[PET-OMat-S (machine-learned potential)] Zr5Ti4Ir4 (I4/m, #87): lowest optical phonon at the zone centre (negative if imaginary) = 52.35 cm⁻¹
[DFT-PBEsol] Rb2NiCl5 (I4mm, #107): lowest optical phonon at the zone centre (negative if imaginary) = 42.48 cm⁻¹
[DFT-PBEsol] Hf3Zr2Mn (Cmmm): lowest optical phonon at the zone centre (negative if imaginary) = -72.02 cm⁻¹
[PET-MAD-S 1.6 (machine-learned potential)] PdCuGa (I4mm): lowest optical phonon at the zone centre (negative if imaginary) = 156.2 cm⁻¹
[DFT-PBEsol] VPd5 (Cmmm): lowest optical phonon at the zone centre (negative if imaginary) = 123.8 cm⁻¹
[DFT-PBEsol] Ca2SnTe3 (P-3m1): lowest optical phonon at the zone centre (negative if imaginary) = 59.66 cm⁻¹
[Stillinger-Weber (force field)] Hg2Zn3Se2Te3 (R3m): lowest optical phonon at the zone centre (negative if imaginary) = 28.21 cm⁻¹
[DFT-PBEsol] V2TaNbO8 (Immm, #71): lowest optical phonon at the zone centre (negative if imaginary) = -77.28 cm⁻¹
[DFT-PBEsol] Fe3Co4 (I4/mmm, #139): lowest optical phonon at the zone centre (negative if imaginary) = 133.8 cm⁻¹
[DFT (r2SCAN)] Fe4Pd5 (I4/mmm, #139): lowest optical phonon at the zone centre (negative if imaginary) = 60.83 cm⁻¹
[DFT-PBEsol] TaNbNi (Fmmm, #69): lowest optical phonon at the zone centre (negative if imaginary) = 82.04 cm⁻¹
[EAM (force field)] Ta5Pd (P4/mmm, #123): lowest optical phonon at the zone centre (negative if imaginary) = 69.53 cm⁻¹
[MACE-MPA-0 (machine-learned potential)] Ca2Au2Cu (Immm, #71): lowest optical phonon at the zone centre (negative if imaginary) = 60.10 cm⁻¹
[DFT-PBEsol] Nb4Ir5Zn (P4/mmm, #123): lowest optical phonon at the zone centre (negative if imaginary) = 51.92 cm⁻¹
[PET-OMat-S (machine-learned potential)] MgIn2As2 (P6_3/mmc, #194): lowest optical phonon at the zone centre (negative if imaginary) = 26.10 cm⁻¹
[DFT (r2SCAN)] Co2PtNi4 (Imm2): lowest optical phonon at the zone centre (negative if imaginary) = 52.69 cm⁻¹
[PET-OMat-S (machine-learned potential)] Ti3Ir2Pd (P4/mmm, #123): lowest optical phonon at the zone centre (negative if imaginary) = 62.71 cm⁻¹
[PET-OMAD-S (machine-learned potential)] TiNbMo5 (Fmm2): lowest optical phonon at the zone centre (negative if imaginary) = 54.04 cm⁻¹
[PET-OMat-S (machine-learned potential)] Y3PdZn3Si2 (P-62m): lowest optical phonon at the zone centre (negative if imaginary) = 109.0 cm⁻¹
[PET-OMat-S (machine-learned potential)] Pt7Sn3 (C2/m, #12): lowest optical phonon at the zone centre (negative if imaginary) = 37.89 cm⁻¹
[Stillinger-Weber (force field)] Cd2ZnSeTe2 (Cm): lowest optical phonon at the zone centre (negative if imaginary) = 69.30 cm⁻¹
[DFT-PBEsol] In2SeS (Pmn2_1, #31) (remark: doubtful: it relaxed to a cell whose proportions differ from the given one's by over 8%): lowest optical phonon at the zone centre (negative if imaginary) = 37.93 cm⁻¹
[PET-OMat-S (machine-learned potential)] LaRhNiP2 (P4/nmm, #129): lowest optical phonon at the zone centre (negative if imaginary) = 103.0 cm⁻¹
[PET-OMat-S (machine-learned potential)] Y6AlTe2 (P-62m): lowest optical phonon at the zone centre (negative if imaginary) = 59.18 cm⁻¹